Within LC-ωPBE, a trivalent carbon defect bonded to three silicon atoms near the interface of SiO₂ on the polar faces of 4H-SiC (0.8 Å into the 4H-SiC from interface 2, the C face, (000-1), of 4H-SiC against SiO2, total charge 0, reaction: C• + H2 → C-H + H) (remark: one path at one site in one model; the same calculation in HSE06 missed its lab check) is found to have a forward barrier height of 0.74 eV, an energy of the transition state relative to the final state of 0.73 eV and a reaction energy (negative = exothermic) of 0.00 eV.

a regular O atom near the interface of amorphous SiO2 on β-Ga2O3(-201) (0.4 Å into the amorphous SiO2 from interface 2, total charge +1, reaction: O-H → H on another O, sought towards the channel's middle) was studied in HSE06 (remark: one path at one site in one model; not checked against measurements), where its forward barrier height equals 0.65 eV, its energy of the transition state relative to the final state equals 0.21 eV and its reaction energy (negative = exothermic) equals 0.44 eV.